monoclinic metatelluric acid (H<sub>2</sub>TeO<sub>4</sub>) (P2<sub>1</sub>/c), scheme: MBD, parts: layers by HSE06+MBD (on r²SCAN+rVV10's structures) → exfoliation energy from HSE06 with many-body dispersion 21.3 meV/Å²